Computed values

Q³ α-cristobalite SiO<sub>2</sub>(101) surface (4.9 SiOH nm⁻²), gain peak (mostly the O-H stretch of hydrogen-bonded OH bonded to Si) in the infrared difference spectrum (after less before, reacting groups only, field normal to the surface, 20 cm-1 line width) of the step Mo(CO)6 → Mo(CO)5* + CO, simulation cell of 1.6 nm² / r2SCAN+rVV10 (remark: such values missed their lab check in r2SCAN+rVV10; the product may have lower forms) / harmonic wavenumber: 3715 cm-1